{"formula": "freestanding (001)-oriented ZrO₂ thin film 8 cation layers thick, cut from the ferroelectric orthorhombic Pca2_1 phase", "case": "bulk P ∥ c, 2 H₂O/face taken up in a 27 Å² cell, P+ and P− faces as cut", "xc": "LDA on r2SCAN+rVV10 geometries", "remark": "not checked against measurements; the film left that phase as it relaxed, and what it became depends on the search; sensitive to the arrangement of H", "vacuum level on the side the polarization points toward minus that on the opposite side [eV]": 0.00}
{"formula": "freestanding (101)-oriented Hf₀.₅Zr₀.₅O₂ thin film 8 cation layers thick, cut from the ferroelectric orthorhombic Pca2_1 phase", "case": "P along c, Hf and Zr ordered on alternate planes, F substituted for 3 O per 37 Å² on each face, 2 F per O removed", "xc": "r2SCAN on r2SCAN+rVV10 geometries", "remark": "not checked against measurements; it may have no barrier to the lower form; only metastable", "vacuum level on the side the polarization points toward minus that on the opposite side [eV]": -1.36}